Computed values

- cubic F6MgSn (Fm-3m): r2SCAN (remark: doubtful) harmonic mean of the directional hole effective masses 2.802 m_e
- hexagonal AlMnNb (P63/mmc): r2SCAN average volume per atom 15.7 A^3/atom
- Fe3Al (Fm-3m), +3.6% biaxial strain in the (111) plane: MEAM (force field) lowest zone-center optical phonon frequency (negative if imaginary) 202.2 cm⁻¹
- monoclinic PtS2Se2Zr (C2/m): r2SCAN+rVV10 (remark: doubtful: the gap is so narrow that the bands may be inverted) CBM effective mass 0.42 m_e
- rhombohedral Ba2Mn2O8Sr (R-3m), (0001) in-plane biaxial strain of -1.5%: MACE-MPA-0 (machine-learned potential) lowest zone-center optical phonon frequency (negative if imaginary) -83.93 cm⁻¹
- MnAs2 (Pnnm): PET-OMat-S (machine-learned potential) (remark: without LO-TO splitting) highest-frequency Γ mode without LO–TO splitting 330 cm⁻¹
- orthorhombic AuClRb2 (Cmcm), uniaxially strained by -2.4% along [010]: optB86b-vdW calculated smallest valence-to-conduction band gap at the same k-point 0.579 eV
- orthorhombic I4LiNa2Tl (Cmmm): PET-MAD-S 1.6+D3(BJ) (machine-learned potential) incompressibility 19 GPa
- tetragonal In2La4O (I4/mmm): HSE06 average volume per atom 30.2 A^3/atom
- rhombohedral Be2Cd2S3Se (R3m), uniaxially strained by -0.5% along [1-100]: PBEsol static dielectric constant 9.3
- rhombohedral O2SrZn (R-3m): PBEsol formation energy -2.04 eV atom⁻¹
- CuBi2MnO6 (C2/m): PET-OMat-S (machine-learned potential) (remark: not the ground state) average volume per atom 12.7 A^3/atom
- IrPtNi2Si2 (P4mm): PBEsol formation energy -0.63 eV atom⁻¹
- monoclinic InLu7O12 (Pm), constrained to the Sc7InO12 lattice: r2SCAN0 calculated bandgap 5.62 eV
- hexagonal Ba3Si5 (P-62m): LDA average volume per atom 26.8 A^3/atom
- tetragonal CuGaMg4 (I422), (100) in-plane biaxial strain of -1.5%: r2SCAN+SOC average volume per atom 18.7 A^3/atom